Computed values

With RPA@PBEsol//r2SCAN+rVV10, we obtain for EtSH adsorbed on α-cristobalite SiO2(101) with 4.9 Si-CH3 per nm² (associative (non-dissociative) adsorption at 0.61 nm⁻²) (remark: not checked against measurements) an adsorbate binding energy E_b (more negative = stronger binding) of -0.23 eV.